4H-SiC [P63mc], interstitial Ni, 4H polytype, charge +1, 1 unpaired electron, no free-carrier scattering, averaged over directions by r2SCAN + T-matrix and Boltzmann transport (remark: this method missed its lab check on dopants that give free carriers; the defect's scattering is probably a little low; leaves out scattering by the defect's spin or reorientation; rough, as its electronic state depends on the k-points) -> critical defect concentration for a 10% drop in κL at 300 K 2.4e+18 per cm³, critical defect concentration for a 50% drop in κL at 300 K 4.4e+19 per cm³
cubic diamond (C), rhenium substitutional, charge +1, 2 unpaired electrons, no free-carrier scattering by r2SCAN + T-matrix and Boltzmann transport (remark: this method missed its lab check on dopants that give free carriers; leaves out scattering by the defect's spin or reorientation) -> critical defect concentration for a 10% drop in κL at 300 K 1.2e+18 per cm³, critical defect concentration for a 50% drop in κL at 300 K 1.5e+19 per cm³
AlSb [F-43m], tantalum on the aluminum site, neutral, 2 unpaired electrons by PBEsol (partly with r2SCAN force constants) + T-matrix and Boltzmann transport (remark: the same calculation in r2SCAN missed its lab check; leaves out scattering by the defect's spin or reorientation) -> critical defect concentration for a 10% drop in κL at 300 K 3.2e+18 per cm³, critical defect concentration for a 50% drop in κL at 300 K 6.3e+19 per cm³
TeZn [F-43m], nitrogen on the tellurium site, charge -1, no free-carrier scattering by r2SCAN + T-matrix and Boltzmann transport (remark: this method missed its lab check on dopants that give free carriers; the defect's scattering is probably a little low) -> critical defect concentration for a 10% drop in κL at 300 K 1.9e+19 per cm³, critical defect concentration for a 50% drop in κL at 300 K 2.7e+20 per cm³